1. rhombohedral Hf$_{2}$Cr$_{3}$Al (space group R-3m, rhombohedral): PBEsol+DMFT largest paramagnetic-state d-shell local moment at long times 0.315 μB, instantaneous d-shell moment (maximum over sites) 2.023 μB
2. tetragonal BaIrNiSi$_{2}$ (space group I-4m2, tetragonal), point defect Ag$_\text{Ir}$, 1 in 5: HSE06 (remark: doubtful: it includes the strain energy of another functional's geometry) substitution energy 2.60 eV
3. HfTiSSe$_{3}$, point defect Ti$_\text{Hf}^{0}$ in a sheet, 36-atom cell, from the pure elements: PET-OMAD-S (machine-learned potential) ΔE$_{f}$ 0.55 eV
4. triclinic GaS$_{2}$ (space group P-1, triclinic), atomically thin sheet, 1 layer: HSE06+D3 calculated direct band gap 2.308 eV, orientationally averaged effective hole mass (harmonic average) 2.171 m0
5. Y6N5F, (010) film, about 10 Å thick ({110} on the underlying cubic axes): HSE06 calculated E$_{gap}$ 0.00 eV
6. AuSbTe2 (space group Cmmm), neutral Te-on-Sb antisite, 32-atom cell, from the pure elements: PBEsol ΔE$_{f}$ -0.04 eV
7. tetragonal Y$_{3}$Pd$_{2}$ (100) (space group P4/mbm, tetragonal), 7.7 Å film: r2SCAN vacuum work function 3.22 eV
8. tetragonal La$_{2}$PdCu$_{3}$Al$_{4}$ (space group P-4m2, tetragonal), point defect La$_\text{Pd}^{0}$, 40-atom cell, from the pure elements: PET-OMat-S (machine-learned potential) ΔE$_{f}$ 2.51 eV
9. rhombohedral Ru$_{2}$Ni$_{2}$Cu$_{3}$ (11-20) (space group R3m, rhombohedral), 6.4 Å film: AM05 N(E) within ~0.2 eV of E$_{F}$ 1.193 states/eV per atom
10. orthorhombic Co$_{4}$Ni (010) (space group Immm, orthorhombic), 7.0 Å film: PBEsol+DMFT largest paramagnetic-state d-shell local moment at long times 1.358 μB, instantaneous d-shell moment (maximum over sites) 1.788 μB, quasiparticle mass enhancement factor m*/m$_{b}$ 3.348
11. RbBrF2 (space group R-3m): HSE06 average volume per atom 28.0 Å³/atom
12. Ca3Pt2Ni7 (space group R-3m): LDA N(E) within ~0.4 eV of E$_{F}$ 1.073 states/eV per atom, spin polarisation in the vicinity of the Fermi level -0.46 %, largest on-site spin moment 0.007 μB
13. monoclinic InAlSe$_{2}$ (100) (space group C2/c, monoclinic), 12.0 Å film: PBEsol E$_{surf}$ 0.13 J/m²
14. TiNbAu8 (space group P4/m): SevenNet-l3i5 (machine-learned potential) Hill shear modulus 17.35 GPa, Young's modulus (Voigt–Reuss–Hill average) 50.10 GPa, highest zone-center phonon frequency of the computed cell 170.0 cm⁻¹, alloy formation enthalpy from the I4/m parent compounds TiAu$_{4}$ and NbAu$_{4}$ 0.035 meV/atom, VRH Poisson's ratio 0.444, longitudinal wave speed c$_{L}$ in a polycrystal 3.260 km/s
15. tetragonal ScV$_{2}$Ga$_{4}$ (101) (space group I4/mmm, tetragonal), 8.0 Å film: LDA N(E) within ~0.2 eV of E$_{F}$ 0.987 states/eV per atom
16. cubic Fe$_{15}$Pd (space group Pm-3m, cubic), point defect Pd$_\text{Fe}^{0}$ (site 4 of 4), 32-atom cell: PBEsol N(E) within ~0.4 eV of E$_{F}$ 0.975 states/eV per atom, spin polarisation in the vicinity of the Fermi level 6.76 %, net spin magnetisation per cell 69.48 μB, largest on-site spin moment 2.430 μB